With RS-DDH, we obtain for rhombohedral Cd₂InO₆Sb [R3, rhombohedral] a computed band gap of 2.58 eV.
With GGA-PBEsol, we obtain for monoclinic Al₄Cu₂Nb₃ [C2/m, monoclinic] a computed band gap of 0.00 eV.
Calculations on orthorhombic Ba₃Co [Cmmm, orthorhombic] with HSE06 yield a computed band gap of 0.00 eV.
Calculations on SrBi2O4 [R-3m] with M08-HX yield a computed band gap of 5.22 eV.
With LDA, we obtain for cubic MnTe₂ [Fd3̄m, cubic] a computed band gap of 0.00 eV.
With GGA-PBEsol, we obtain for monoclinic FeInO₈Ta₂ [Cm, monoclinic] (remark: doubtful: two programs disagree under PBEsol) a computed band gap of 0.68 eV.
Calculations on chalcopyrite BCuSe₂ [I4̄2d, tetragonal] with GW (G0W0@HSE06) yield a computed band gap of 2.40 eV.
Calculations on Hf2VSe3Te3 [P3m1] with HSE06 yield a computed band gap of 0.00 eV.